[PBE] orthorhombic PbRuSe4 (Cmmm, no. 65): formation energy from the elements = 0.1 eV/atom
[HSE03] t-zirconium dioxide, P = 3 GPa: calculated bandgap energy = 5.4 eV [experimental value: ZrO2 (tetragonal, P42/nmc) at ambient pressure: band gap 5.8 eV]
[r2SCAN] triclinic Sr2Mn7F18 (P-1, no. 2): total magnetic moment per atom = 0.2 μB per atom
[PBEsol] CsCl-type PdIn, -0.5% axial strain in the [001] direction: DOS near EF (about ±0.2 eV) = 0.352 states/eV per atom, mean Fermi speed = 10.33 10⁵ m/s, E_strain = 0.084 meV/atom, applied uniaxial stress (σ > 0 for tension) = -0.265 GPa